| Crystal | Symmetry | Theory | Remark | net magnetic moment μ [μB/atom] |
|---|---|---|---|---|
| Mg<sub>8</sub>O<sub>9</sub>H<sub>2</sub> | Cm, monoclinic | r2SCAN+rVV10 | - | 0.00 |
| francium cadmium nickel fluoride (Fr<sub>2</sub>CdNiF<sub>6</sub>) | R-3m, rhombohedral | r2SCAN+U | the magnetic order is undecided | 0.00 |